DFT results

| Compound | Symmetry | System | Functional | Remark | Result |
|---|---|---|---|---|---|
| Zr2NiAl8 | P4/mmm | - | EAM (force field) | - | cell volume per atom 18.2 A^3/atom |
| Au3Si | Pmmm, #47 | - | r2SCAN-L | doubtful: it includes the strain energy of another functional's geometry | enthalpy of formation 0.23 eV per atom |
| Cs4K2Rb2Se3S | Fmm2, #42 | - | GAM | - | ΔH_mix relative to Cs2KRbS2 (P-4m2) and Cs2KRbSe2 (P-4m2) 2.171 meV/atom |
| Se | C2/m | at 1 GPa | rVV10 | - | density of states N(E) averaged over approximately EF ± 0.2 eV 0.571 states/eV per atom; average electron speed at the Fermi level 6.322 10⁵ m/s |
| Ba4RhAsBrCl | P2/m, #10 | - | WC | - | electron band mass 0.37 m_e |
| RuPtAl2 | Pmmm, #47 | - | r2SCAN+SOC | - | cell volume per atom 13.7 A^3/atom |
| Hf2Mo | Cmcm, #63 | in the unit cell of Ta2Mo | HSEsol+SOC | - | computed band gap Eg 0.00 eV |
| Al2Se2Te | I41md, #109 | uniaxially strained by -4.5% along [100] | PET-OMAD-S (machine-learned potential) | - | cell volume per atom 27.3 A^3/atom |